{"formula": "Ba2Sr2PdAu2", "sg": "C2/m", "xc": "r2SCAN meta-GGA", "stiffness matrix element C11 [GPa]": 44.1, "stiffness matrix element C12 [GPa]": 17.7, "stiffness matrix element C13 [GPa]": 19.5, "stiffness matrix element C22 [GPa]": 41.6, "stiffness matrix element C23 [GPa]": 19.8, "stiffness matrix element C33 [GPa]": 41.3}
{"formula": "PdAuF4", "sg": "C2/c", "xc": "r2SCAN meta-GGA", "stiffness matrix element C46 [GPa]": 11.8}
{"formula": "YIrGa3", "sg": "Pm-3m", "xc": "r2SCAN meta-GGA", "stiffness matrix element C11 [GPa]": 196, "stiffness matrix element C12 [GPa]": 94.0, "stiffness matrix element C44 [GPa]": 71.6}
{"formula": "Ni5P4", "sg": "P63mc", "xc": "r2SCAN meta-GGA", "stiffness matrix element C11 [GPa]": 323, "stiffness matrix element C12 [GPa]": 121, "stiffness matrix element C13 [GPa]": 129, "stiffness matrix element C33 [GPa]": 275, "stiffness matrix element C44 [GPa]": 77.1}